Simulation summary

Compound & Space group & System & lab value & Theory & Remark & Result \\
\hline
triclinic Ti$_4$Ta$_4$CrMo & P$\bar{1}$, triclinic & (001) plane strained biaxially by -1.2% & - & DFT (PBEsol) & - & atomic volume 16 Å3/atom \\
theta-TaN & - & (10$\bar{1}$0) plane strained biaxially by +1.5% & unstrained TaN (ε, hexagonal B35): band gap = 0 eV (a metal, no gap) & r2SCAN+SOC & - & calculated band gap 0.0 eV \\
Cu3Au-type TiPt$_3$ & - & - & - & DFT (PBEsol) & - & D(E) averaged from about 0.2 eV below to about 0.2 eV above E$_F$ 0.418 states/eV per atom; average band velocity magnitude at E$_F$ 2.608 10⁵ m/s \\
SrAu2O4 & I41/a & - & - & PBEsol+D3 & doubtful: it includes the strain energy of another functional's geometry & ΔE$_f$ -1.3 eV per atom \\